Computed values

| formula | case | method | remark | I 3d core-level shift with respect to I_Te in the +1 charge state [eV] |
|---|---|---|---|---|
| cadmium(II) telluride | I_{Te}–V_{Cd} complex, charge -1, atom: I with 3 Cd at 2.98 Å, part of the defect | HSE06 ΔSCF on r2SCAN geometries | such values missed their lab check, which had only other elements | -0.76 |